First-principles data

Q: What does ωB97M-V//ωB97X-D3(BJ) give for the reaction SiF₂ClI⁺(g) → SiF₂Cl(g) + I⁺(g) (remark: not checked against measurements)?
A: The dissociation energy at 0 K is 3.57 eV.

Q: What does ωB97M-V//ωB97X-D3(BJ) give for the gas-phase dissociation HCOOMe⁻ (in loosely held pieces) → O2CH + CH3⁻ (parent molecule: methyl formate) (remark: not checked against measurements; the ion is at best metastable)?
A: The dissociation energy at 0 K is 3.61 eV.

Task: estimate the ωB97M-V//ωB97X-D3(BJ) result for the reaction TaO(OH)⁺(g) → Ta(OH)(g) + O⁺(g) (remark: not checked against measurements).
Answer: dissociation energy at 0 K 14.13 eV

Task: estimate the ωB97M-V//ωB97X-D3(BJ) result for the gas-phase dissociation InMe2F⁻ → InMe2 + F⁻ (remark: not checked against measurements).
Answer: dissociation energy at 0 K 2.52 eV

Task: estimate the ωB97M-V//ωB97X-D3(BJ) result for the MgCl⁻ + SiH₃ dissociation channel of gas-phase Mg(SiH₃)Cl⁻ (remark: not checked against measurements).
Answer: dissociation energy at 0 K 1.75 eV

Q: What does ωB97M-V//ωB97X-D3(BJ) give for CO elimination from gaseous W(CO)₅(NH₃)⁺ yielding W(CO)₄(NH₃)⁺ (remark: not checked against measurements; far from the other functionals)?
A: The dissociation energy at 0 K is 1.61 eV.

Task: estimate the ωB97M-V//ωB97X-D3(BJ) result for the gas-phase dissociation BCl(OMe)⁺ → B(OMe)⁺ + Cl (remark: not checked against measurements).
Answer: dissociation energy at 0 K 5.65 eV

Q: What does ωB97M-V//ωB97X-D3(BJ) give for the gas-phase dissociation InH3(PH3)⁺ (in loosely held pieces) → InH3⁺ (as loosely held pieces) + PH3 (remark: not checked against measurements)?
A: The dissociation energy at 0 K is 2.56 eV.